DFT results

- NH<sub>2</sub>- and NH-covered beta-phase Si<sub>3</sub>N<sub>4</sub>(0001) (6.0 and 6.0 per nm², respectively), N atom (in C12H30HfN3; bonded to 2 C and Hf; accepting an H bond from N; one of 3 alike) of the adsorbed product of the step N-H* + Hf(NEt2)4 → N-Hf(NEt2)3* + HNEt2, surface coverage 0.67 nm⁻²: HSE06 ΔSCF on r2SCAN+rVV10 geometries (remark: its lab check passed, but had no case like this; the product may have lower forms) core-level N 1s binding energy (from the vacuum level of the adsorbate-free surface, calibrated to one measured line) 401.26 eV, core-level N 1s binding-energy shift (relative to the substrate's own line) 0.83 eV
- α-cristobalite SiO<sub>2</sub>(101) slab with single (Q3) silanols at a coverage of 4.9 nm⁻², N atom (in C10H29N4Ta; bonded to C and Ta) of reacted Ta(NtBu)(NMe2)3 (turned into C10H29N4Ta (with H2 from the slab, on O)), surface coverage 0.61 nm⁻²: HSE06 ΔSCF on r2SCAN+rVV10 geometries (remark: its lab check passed, but had no case like this; other products may be lower) core-level N 1s binding energy (from the vacuum level of the adsorbate-free surface, calibrated to one measured line) 402.92 eV